## Al4Ag4Mg3 [Immm]
r2SCAN meta-GGA results
Ag 4d orbital occupancy per atom: 9.8
normalized first moment of the occupied Ag 4d projected density of states about EF: -5.86 eV
Al 3p orbital occupancy per atom: 2.7
normalized first moment of the occupied Al 3p projected density of states about EF: -3.27 eV

## Co3P4O14 [P21/c]
r2SCAN+U results
conduction-band effective mass: 7.90 m₀

## BiAu8Ca3 [P3m1]
r2SCAN meta-GGA results
rigidity modulus: 20.5 GPa
Young's modulus E: 57.2 GPa
Poisson's coefficient ν: 0.40
mass density: 12.4 g/cm³
B: 91.4 GPa
universal anisotropy factor AU: 1.5

## In2Ag3Ba [P6/mmm]
r2SCAN meta-GGA results
real part ε1 of the complex permittivity for 633 nm light: -12
imaginary part of the dielectric function at 633 nm: 19